Calculated properties

Crystal  Space group  System  Theory  Remark  Result
Sc2TiO5(110)  Cmc21  -  r2SCAN  -  γ_surf 0.91 J/m^2
Na2PdS2  Cmc21  -  r²SCAN+rVV10  -  formation energy -1.00 eV per atom
RhAs(101)  Pnma  -  r²SCAN+rVV10  -  γ_surf 1.18 J/m^2
Ca5Bi3O(112)  I4/mcm  -  r2SCAN  -  vacuum work function 3.02 eV
Sr2Hf3O8  C2/m  -  r2SCAN  -  static dielectric constant ε0 14.2
Hf3Ru4In(0001)  R-3m  -  r2SCAN  -  γ_surf 2.28 J/m^2
Lu5Si3C  P63/mcm  (21-31) surface  r2SCAN  perhaps lowered by a distortion  γ_surf 1.39 J/m^2
Al16Ti7TcO40(010)  Fmm2  -  r2SCAN  -  γ_surf 2.75 J/m^2